Simulation summary

Calculations on layered hexagonal AlN co-doped with 8.33 cat% Zn and 8.33 cat% Zr, held flat (wz (0001) in-plane lattice, ε$_∥$ = +2%, 1 SQS, Al$_{40}$Zn$_4$Zr$_4$N$_{48}$) with r2SCAN+rVV10 (remark: not checked against measurements) yield a relative energy (wurtzite film = 0) of 229.6 meV per formula unit.